DFT results

BLYP predicts that Ti₃Ga₅ (Pmmm, orthorhombic) has a DOS within ~0.2 eV of E_F of 0.584 states/eV per atom.

LDA gives Nb₃CrC₄ (Pm3̄m, cubic) a DOS within ~0.2 eV of E_F of 0.454 states/eV per atom, a spin polarization near the Fermi level of 19.13 % and a largest on-site spin moment of 1.712 Bohr magnetons.

HSE06 gives TiNbAu (P4/nmm, tetragonal) (under 8 GPa pressure) a DOS within ~0.2 eV of E_F of 0.686 states/eV per atom.

PBEsol gives W4V2CN (P-3m1) (on the lattice of Ti4V2CN) a DOS within ~0.2 eV of E_F of 0.850 states/eV per atom.

HSE06 predicts that Ca2HfVN4 (P2/m) (remark: doubtful: a missing or small moment may come from starting with too little spin, or none) has a DOS within ~0.2 eV of E_F of 0.205 states/eV per atom.

HSE06 predicts that Pd₂In (R3m, rhombohedral) has a DOS within ~0.2 eV of E_F of 0.360 states/eV per atom, a Hill shear modulus of 25.45 GPa, an E_Hill of 71.00 GPa, a second-order elastic constant C11 of 116.0 GPa, a second-order elastic constant C12 of 95.20 GPa and a second-order elastic constant C13 of 103.8 GPa.

WC gives Mo₃W₂Ru (P4/mmm, tetragonal) a DOS within ~0.2 eV of E_F of 0.972 states/eV per atom.

WC predicts that AgYScAl (F4̄3m, cubic) has a DOS within ~0.2 eV of E_F of 0.864 states/eV per atom and an avg. Fermi velocity v_F of 2.652 10⁵ m/s.